First-principles data

Ba4Sn3Ge9 in Cm by r²SCAN+SOC (remark: doubtful: it includes the strain energy of another functional's geometry) -> E_f -0.36 eV atom⁻¹
1T-SnSe2 in P-3m1, Pd substituting for Sn, 1 in 9 by rev-vdW-DF2 -> calculated max. energy gap near EF 0.381 eV, calculated energy gap between occupied and unoccupied states 0.381 eV [measured: undoped SnSe2 (CdI2 type (C6), P-3m1): band gap = 1.0 eV (indirect)]
monoclinic KAl₂NbO₆ in C2/c, No. 15, (001) surface, 5.7 Å thick layer by HSE06 -> calculated minimum direct band gap 5.525 eV
hexagonal Ta₂CoAl₃ in P6₃/mmc, No. 194 by r2SCAN -> lattice constant a 5.070 Å, cell length c 7.819 Å
Mg3Zr4 in I4/mmm by r2SCAN -> mean density of states in a window of roughly ±0.2 eV centred on EF 0.649 states/eV per atom
Nb4VGe3 in I4/mcm, (100) surface, 10.0 Å film by r2SCAN -> surface energy per unit area 2.53 J m⁻²
monoclinic Ba₂Cd₂As₃ in C2/m, No. 12, substitutional Al impurity at the Cd site (site 2 of 2), 1 out of 12 by r2SCAN -> substitution energy E_sub 0.15 eV
monoclinic Y₂VO₅ in C2/c, No. 15 by PBEsol+DMFT -> long-time d-shell moment in the paramagnet (maximum over sites) 0.965 Bohr magnetons, largest instantaneous d-electron local moment 1.558 Bohr magnetons
trigonal Mo₃VSe₃Te₅ in P3m1, No. 156, neutral vanadium on the Se site (site 1 of 3), 36-atom simulation cell, with respect to the elemental phases by r²SCAN+rVV10 (remark: doubtful: it includes the strain energy of another functional's geometry) -> E_form 3.11 eV
monoclinic BiAlTe₃ in P2₁/m, No. 11, (010) surface, 4.1 Å thick layer by HSE06 -> calculated bandgap energy 2.43 eV
rhombohedral BaNi₃ in R-3m, No. 166, (11-20) surface, 4.1 Å thick layer by HSE06 -> net magnetic moment μ 0.68 μ_B/atom
Ca4Sb2N in I4/mmm, (100) surface, 11.8 Å film by r²SCAN+SOC -> work function Φ 3.73 eV